DFT results

We ran r²SCAN on orthorhombic Ca2PdO4 (Pbam) and found that its rms displacement along one axis at 0 K (Ca) is 0.045 Å, its rms displacement along one axis at 0 K (Pd) is 0.029 Å and its rms displacement along one axis at 0 K (O) is 0.054 Å.
We ran r²SCAN+rVV10 on orthorhombic Ba2ScAlTe5 (Cmc2_1) and found that its rms displacement along one axis at 0 K (Ba) is 0.043 Å, its rms displacement along one axis at 0 K (Sc) is 0.051 Å, its rms displacement along one axis at 0 K (Al) is 0.056 Å and its rms displacement along one axis at 0 K (Te) is 0.042 Å.
When tetragonal Tl2PdCl4 (P4/mmm) is calculated with r²SCAN+rVV10, the rms displacement along one axis at 0 K (Tl) is 0.047 Å, the rms displacement along one axis at 0 K (Pd) is 0.045 Å and the rms displacement along one axis at 0 K (Cl) is 0.063 Å.
When K3GdAs2S8 (C2/c) is calculated with r²SCAN+rVV10, the rms displacement along one axis at 0 K (K) is 0.076 Å, the rms displacement along one axis at 0 K (Gd) is 0.039 Å, the rms displacement along one axis at 0 K (As) is 0.044 Å and the rms displacement along one axis at 0 K (S) is 0.061 Å.
When NASICON-type RbTi2(PO4)3 is calculated with r²SCAN, the rms displacement along one axis at 0 K (Rb) is 0.055 Å, the rms displacement along one axis at 0 K (Ti) is 0.038 Å, the rms displacement along one axis at 0 K (P) is 0.039 Å and the rms displacement along one axis at 0 K (O) is 0.061 Å.
When delta-elemental chromium is calculated with r²SCAN, the rms displacement along one axis at 0 K (Cr) is 0.037 Å.
When monoclinic Sr2SnSbAs (P2_1/m) is calculated with r²SCAN+rVV10, the rms displacement along one axis at 0 K (Sr) is 0.047 Å, the rms displacement along one axis at 0 K (Sn) is 0.043 Å, the rms displacement along one axis at 0 K (Sb) is 0.044 Å and the rms displacement along one axis at 0 K (As) is 0.046 Å.
We ran r²SCAN on rhombohedral LuCuO2 (R-3m) and found that its rms displacement along one axis at 0 K (Lu) is 0.032 Å, its rms displacement along one axis at 0 K (Cu) is 0.051 Å and its rms displacement along one axis at 0 K (O) is 0.053 Å.
We ran r²SCAN+U on rhombohedral Sr3FeScO6 (R-3c) and found that its rms displacement along one axis at 0 K (Sr) is 0.038 Å, its rms displacement along one axis at 0 K (Fe) is 0.039 Å, its rms displacement along one axis at 0 K (Sc) is 0.040 Å and its rms displacement along one axis at 0 K (O) is 0.058 Å.
When tetragonal CaCu2Si2 (I4/mmm) is calculated with r²SCAN, the rms displacement along one axis at 0 K (Ca) is 0.048 Å, the rms displacement along one axis at 0 K (Cu) is 0.045 Å and the rms displacement along one axis at 0 K (Si) is 0.049 Å.
We ran r²SCAN+U on MnPtAsO6 (C2/c) and found that its rms displacement along one axis at 0 K (Mn) is 0.039 Å, its rms displacement along one axis at 0 K (Pt) is 0.025 Å, its rms displacement along one axis at 0 K (As) is 0.032 Å and its rms displacement along one axis at 0 K (O) is 0.051 Å.
When cubic NaCaIrH6 (F-43m) is calculated with r²SCAN, the rms displacement along one axis at 0 K (Na) is 0.067 Å, the rms displacement along one axis at 0 K (Ca) is 0.051 Å, the rms displacement along one axis at 0 K (Ir) is 0.032 Å and the rms displacement along one axis at 0 K (H) is 0.140 Å.
When triclinic Sr3Al4O9 (P-1) is calculated with r²SCAN, the rms displacement along one axis at 0 K (Sr) is 0.041 Å, the rms displacement along one axis at 0 K (Al) is 0.044 Å and the rms displacement along one axis at 0 K (O) is 0.059 Å.
We ran r²SCAN on t-zirconium(IV) oxide and found that its rms displacement along one axis at 0 K (Zr) is 0.034 Å and its rms displacement along one axis at 0 K (O) is 0.055 Å.
When orthorhombic AgSb5O13 (Cmcm) is calculated with r²SCAN, the rms displacement along one axis at 0 K (Ag) is 0.055 Å, the rms displacement along one axis at 0 K (Sb) is 0.029 Å and the rms displacement along one axis at 0 K (O) is 0.056 Å.
When monoclinic K2SrCeSe4 (P2/m) is calculated with r²SCAN+rVV10, the rms displacement along one axis at 0 K (K) is 0.063 Å, the rms displacement along one axis at 0 K (Sr) is 0.044 Å, the rms displacement along one axis at 0 K (Ce) is 0.036 Å and the rms displacement along one axis at 0 K (Se) is 0.046 Å.
We ran r²SCAN+rVV10 on cubic Cd4TeSe3 (P-43m) and found that its rms displacement along one axis at 0 K (Cd) is 0.048 Å, its rms displacement along one axis at 0 K (Te) is 0.042 Å and its rms displacement along one axis at 0 K (Se) is 0.046 Å.
We ran r²SCAN+rVV10 on rhombohedral Rb3Sc2Cl9 (R-3c) and found that its rms displacement along one axis at 0 K (Rb) is 0.061 Å, its rms displacement along one axis at 0 K (Sc) is 0.051 Å and its rms displacement along one axis at 0 K (Cl) is 0.065 Å.
When tetragonal RbCuC2 (P4_2/mmc) is calculated with r²SCAN, the rms displacement along one axis at 0 K (Rb) is 0.061 Å, the rms displacement along one axis at 0 K (Cu) is 0.059 Å and the rms displacement along one axis at 0 K (C) is 0.074 Å.
When orthorhombic Zn2SnO4 (dizinc stannate) (Cmmm) is calculated with r²SCAN, the rms displacement along one axis at 0 K (Zn) is 0.043 Å, the rms displacement along one axis at 0 K (Sn) is 0.031 Å and the rms displacement along one axis at 0 K (O) is 0.055 Å.
When CaZnO2 (Pnma) is calculated with r²SCAN, the rms displacement along one axis at 0 K (Ca) is 0.046 Å, the rms displacement along one axis at 0 K (Zn) is 0.043 Å and the rms displacement along one axis at 0 K (O) is 0.057 Å.
We ran r²SCAN on beta-trisilicon tetranitride (P6_3/m) and found that its rms displacement along one axis at 0 K (Si) is 0.038 Å and its rms displacement along one axis at 0 K (N) is 0.048 Å.
When CaAg (Cmcm) is calculated with r²SCAN, the rms displacement along one axis at 0 K (Ca) is 0.058 Å and the rms displacement along one axis at 0 K (Ag) is 0.047 Å.
When monoclinic ThTe3 (thorium tritelluride) (P2_1/m) is calculated with r²SCAN+rVV10, the rms displacement along one axis at 0 K (Th) is 0.032 Å and the rms displacement along one axis at 0 K (Te) is 0.042 Å.